First-principles data

LDA predicts that polar orthorhombic (Pca21) HfO2 with Al on 12.5% of the cation sites and W on 6.25% of the cation sites (stress-free, one quasi-random Hf26Al4W2O64 cell, uniform polarization reversal through the tetragonal structure) (remark: not checked against measurements; probably an upper bound; the tetragonal structure is distorted) has a transition-state energy for polarization switching, relative to the initial polar state of 29.3 meV per formula unit.
r2SCAN on PBEsol geometries predicts that Ti60Si15N25 (amorphous) (melt-quenched) (remark: a learned potential made the glass) has a DOS at the Fermi level of 0.59 states/(eV atom).
PBEsol on r2SCAN geometries predicts that amorphous Pd80Si20 with one added In atom (relaxed from the largest voids, mean over sites) (remark: the same calculation in r2SCAN missed its lab check; a learned potential made the glass; single hops understate the barrier to diffusion) has a migration barrier of the lowest-energy single hop, relative to its starting site of 1.05 eV.
HSE predicts that nitrogen vacancy near the interface of silicon (111) with Si3N4 (0.8 Å into the amorphous Si3N4 from interface 1, at a site bonded to 3 Si) (remark: one site in one model; one charge is only metastable; this method missed its lab check; includes rebonding) has a defect level for the vertical transition from charge 0 to +1, measured from the silicon valence band edge of 0.22 eV, a Franck-Condon shift in the final state of the 0 → +1 charge transition of 1.13 eV and a configuration coordinate displacement ΔQ for the +1/0 transition of 6.8 amu^½ Å.
r²SCAN predicts that a Ga atom (bonded to 4 O; 2.96 Å from the defect) at interstitial H (charge -1; as H on metal; nearest metals Ga at 1.6 Å, Ga at 2.5 Å, Ga at 2.9 Å, Ga at 3.0 Å and Ga at 3.2 Å) in non-crystalline Ga-Zn oxide of metal composition Ga:Zn = 2:1 (remark: such values missed their lab check; a learned potential made the glass; usually not the lowest form at this charge) has a ⁷¹Ga quadrupole coupling C_Q (eQV_zz/h) of -18.8 MHz and a η_Q of 0.31.
transition-state theory with Eckart tunneling on PW6B95-D3(BJ)//ωB97X-D3(BJ) gives the gas-phase conversion of GeH(NH2)3 to Ge(NH2)4 via protonolysis by NH3 with release of H2 (remark: the same calculation in ωB97M-V missed its lab check on rates) a log10 k at 100 °C (high-pressure limit, k in cm³ molecule⁻¹ s⁻¹) of -36.2, a log10 k at 200 °C (high-pressure limit, k in cm³ molecule⁻¹ s⁻¹) of -31.7, a log10 k at 300 °C (high-pressure limit, k in cm³ molecule⁻¹ s⁻¹) of -28.6 and a log10 k at 400 °C (high-pressure limit, k in cm³ molecule⁻¹ s⁻¹) of -26.4.
rev-vdW-DF2 gives H2 adsorbed on F-precovered Ru(0001) with 11.8 F atoms per nm² (1.02 nm² cell) a net charge of the adsorbed species by Bader analysis of 0.01 e, a work function change upon adsorption, ΔΦ of -0.01 eV and a largest harmonic frequency of the adsorbed species of 4289 cm-1.
r²SCAN predicts that an O atom (bonded to 1 In, 1 Ga and 1 Zn; 2.68 Å from the defect) at an O vacancy holding two H (charge +2; as one H on metal and a hydroxyl; the missing O was bonded to 1 In, 1 Ga and 1 Zn; nearest metals Ga at 1.7 Å, In at 2.3 Å, Zn at 2.4 Å, In at 3.3 Å and Zn at 3.4 Å) in amorphous In-Ga-Zn oxide (In:Ga:Zn = 2:1:2) (remark: such values missed their lab check; a learned potential made the glass) has a C_Q(¹⁷O) of 5.65 MHz and a η_Q of 0.26.
RPBE ΔSCF on r2SCAN+rVV10 geometries gives a surface Ti atom (bonded to 8 Si, and to C of the adsorbate; 0.1 Å below the adsorbate-free surface's top heavy atom; one of 2 alike) beside intact adsorbed CF on clean C54 TiSi2(001) surface (coverage 0.64 per nm²) (remark: its lab check passed, but had no case like this; the thin slab distorts; the surface is metastable, as it has a lower form; at best metastable, as a reacted form is lower) a Ti 2p3/2 chemical shift referenced to the substrate's own Ti 2p3/2 line of 0.40 eV.
HISS gives the As_2O≡Ga• defect near the interface of Al2O3 on cation-ended In0.5Ga0.5As(001) (0.5 Å into the In0.5Ga0.5As from interface 1, the upper cation-terminated (001) face of In0.5Ga0.5As against Al2O3, total charge 0, reaction: Ga-H + H2O → Ga-OH + H2) (remark: one path at one site in one model; the products have a lower arrangement; not checked against measurements) a relative energy of the final state (zero = neutral passivated site alone + H2O gas) of -0.10 eV.
ωB97X-D3(BJ) gives the gas-phase abstraction MoH2(EtCp)2 + CH3 → MoH2(cyclo[C(CH2CH2)CHCHCHCH])(EtCp) + CH4 an internuclear separation of the reacting C–H bond in the first reactant of 1.10 angstrom, a MBO of the reacting C–H bond in reactant 1 of 0.97, a Mo Hirshfeld charge (first reactant) of 0.35 e and a net atomic charge on the first reactant's reaction-site C from Hirshfeld population analysis of -0.12 e.
r2SCAN+rVV10 predicts that the reaction 1/2 N2(g) → N(surface) on Si(100) slab with N surface coverage of 6.8 atoms per square nanometre, built from the bare p(2×2) surface with buckled dimers (1.18 nm² cell) (remark: this method missed its lab check on metals; a rebuilt layer, which a real surface needn't reach) has a coverage-averaged reaction energy, 0 → this coverage of -1.41 eV and an average reaction energy from 3.4 per nm² to this coverage of -1.37 eV.
HSE06-D3//r2SCAN+rVV10 predicts that hexafluorobutadiene adsorbed on chlorinated rutile TiO2(110), with 2.6 terminal Cl and 2.6 bridging Cl per nm² (coverage 0.87 per nm², intact) (remark: not checked against measurements; depends on the slab's thickness) has an adsorbate binding energy E_b (more negative = stronger binding) of -0.88 eV.
r²SCAN gives cleavage through a sheet of P on Ge sites in the (111) plane of Ge in Fd-3m (1.79 P per nm² or 1 per 4 primitive cells of the plane, neutral cell, cut between atomic planes 2.46 Å apart) (remark: on a k-mesh that may miss the band edges) a calculated E_g with the two halves rigidly pulled apart by 2.2 Å of 0.00 eV.
PW6B95-D3(BJ)//ωB97X-D3(BJ) predicts that the gas-phase ligand exchange ZnCl2 + SiH2I2 → ZnClI + SiH2ClI (remark: not checked against measurements) has an activation enthalpy ΔH‡ at 298 K for the singlet pathway from isolated reactants of 28.2 kJ/mol.
B3LYP-D4/C-PCM predicts that the aqueous oxidation of the Ge-Ge bond of Ge(GeH3)(OH)F-GeH3 (a cluster model of germanium) by HO2⁻ (3 further explicit waters, etchant at 1 mol/L, multistep oxidation) (remark: this method missed its lab check; ωB97M-V's barriers for Ge and SiGe are far above those from measured etch rates) has a rise in G at 25 °C evaluated between the same two points as the ωB97M-V barrier of 58.7 kJ/mol.